DFT results

We ran r2SCAN+U+rVV10 on ordered VBr1.5Cl0.5 (space group #12) and found that its mean Bader charge (V) is 1.37 e, its mean Bader charge (Br) is -0.67 e and its mean Bader charge (Cl) is -0.73 e. We ran r²SCAN on RbKPbO3 (space group #15) and found that its mean Bader charge (Rb) is 0.85 e, its mean Bader charge (K) is 0.83 e, its mean Bader charge (Pb) is 1.92 e and its mean Bader charge (O) is -1.20 e. We ran r²SCAN on Hf3Ni2PdAl3 (space group #189) and found that its mean Bader charge (Hf) is 1.53 e, its mean Bader charge (Ni) is -2.25 e, its mean Bader charge (Pd) is -3.19 e and its mean Bader charge (Al) is 1.03 e. We ran r2SCAN+rVV10 on Na3Y2TiTe6 (space group #12) and found that its mean Bader charge (Na) is 0.85 e, its mean Bader charge (Y) is 1.86 e, its mean Bader charge (Ti) is 1.50 e and its mean Bader charge (Te) is -1.30 e. We ran r²SCAN on OsB2 (osmium diboride) (space group #194) and found that its mean Bader charge (Os) is 0.13 e and its mean Bader charge (B) is -0.06 e. We ran r²SCAN on Mg2AuZn (space group #63) and found that its mean Bader charge (Mg) is 1.55 e, its mean Bader charge (Au) is -2.62 e and its mean Bader charge (Zn) is -0.47 e. When Ba2AuAs (space group #225) is calculated with r2SCAN+rVV10, the mean Bader charge (Ba) is 1.30 e, the mean Bader charge (Au) is -0.98 e and the mean Bader charge (As) is -1.62 e. We ran r2SCAN+rVV10 on C8H16N2O6Zn (space group #14) and found that its mean Bader charge (N) is -1.08 e, its mean Bader charge (H) is 0.20 e, its mean Bader charge (Zn) is 1.37 e, its mean Bader charge (C) is 0.66 e and its mean Bader charge (O) is -1.27 e.